Calculated properties

Cu2HPSe4 in P1, #1 was studied in PET-OMat-S (machine-learned potential), where its formation energy from the elements equals -0.09 eV/atom.